DFT results

Within r2SCAN+rVV10, monoclinic In4S5 [No. 12] is found to have a mass density of 5.12 g cm⁻³, an energy relative to competing phases of 67 meV atom⁻¹, a cohesive energy of 3.56 eV per atom and an electronic density of states at the Fermi level N(EF) of 0.22 per eV per atom.

tetragonal ScZrP2 [No. 123] was studied in r2SCAN meta-GGA, where its mass density equals 4.43 g cm⁻³, its energy relative to competing phases equals 7 meV atom⁻¹, its cohesive energy equals 5.75 eV per atom and its electronic density of states at the Fermi level N(EF) equals 0.33 per eV per atom.

Within r2SCAN meta-GGA, LiGaGe2As4 [I-42m] is found to have a mass density of 4.79 g cm⁻³, an energy relative to competing phases of 44 meV atom⁻¹ and a cohesive energy of 3.21 eV per atom.

Within r2SCAN+U, tetragonal KCu3O4 [No. 123] is found to have a mass density of 4.23 g cm⁻³ and an energy relative to competing phases of 42 meV atom⁻¹.

ZnGa3Al4 [P4/mmm] was studied in r2SCAN meta-GGA, where its mass density equals 4.90 g cm⁻³, its energy relative to competing phases equals 85 meV atom⁻¹, its cohesive energy equals 2.96 eV per atom and its electronic density of states at the Fermi level N(EF) equals 0.37 per eV per atom.

Within HSE06 hybrid DFT, cubic ErZrRuIr [No. 216] is found to have a mass density of 12.68 g cm⁻³ and an energy relative to competing phases of 51 meV atom⁻¹.

Th3P4-type Th3Sb4 was studied in r2SCAN meta-GGA, where its mass density equals 9.27 g cm⁻³, its energy relative to competing phases equals -88 meV atom⁻¹ and its cohesive energy equals 5.11 eV per atom.

orthorhombic Na2MgTe2 [No. 36] was studied in r2SCAN meta-GGA, where its mass density equals 3.55 g cm⁻³, its energy relative to competing phases equals 2 meV atom⁻¹ and its cohesive energy equals 2.79 eV per atom.

tetragonal TlInAl2As4 [No. 82] was studied in r2SCAN+rVV10, where its mass density equals 5.46 g cm⁻³, its energy relative to competing phases equals 32 meV atom⁻¹ and its cohesive energy equals 3.46 eV per atom.

orthorhombic Ba6SrYb2Al6O18 [No. 58] was studied in r2SCAN meta-GGA, where its mass density equals 5.38 g cm⁻³, its energy relative to competing phases equals 28 meV atom⁻¹ and its cohesive energy equals 5.93 eV per atom.

Within r2SCAN+rVV10, rhombohedral Sb2Te2S [No. 166] is found to have a mass density of 5.88 g cm⁻³, an energy relative to competing phases of 2 meV atom⁻¹ and a cohesive energy of 2.92 eV per atom.

Within r2SCANh, Sr2Bi2ZnTi3O12 [Cm] is found to have a mass density of 6.19 g cm⁻³ and an energy relative to competing phases of 36 meV atom⁻¹.

orthorhombic Y3Ta3OsIr4PtSb6 [No. 25] was studied in r2SCAN meta-GGA, where its mass density equals 11.54 g cm⁻³, its energy relative to competing phases equals 24 meV atom⁻¹ and its cohesive energy equals 6.06 eV per atom.

cubic Ba3Bi4O12 [No. 229] was studied in r2SCAN meta-GGA, where its mass density equals 7.63 g cm⁻³, its energy relative to competing phases equals 21 meV atom⁻¹, its cohesive energy equals 4.34 eV per atom and its electronic density of states at the Fermi level N(EF) equals 0.08 per eV per atom.

Ca4YO5 [I4/m] was studied in r2SCAN meta-GGA, where its mass density equals 3.99 g cm⁻³, its cohesive energy equals 5.83 eV per atom and its electronic density of states at the Fermi level N(EF) equals 0.186 per eV per atom.

hexagonal Na2TaH6 [No. 189] was studied in r2SCAN meta-GGA, where its mass density equals 4.62 g cm⁻³, its energy relative to competing phases equals -16 meV atom⁻¹, its cohesive energy equals 2.91 eV per atom and its electronic density of states at the Fermi level N(EF) equals 0.26 per eV per atom.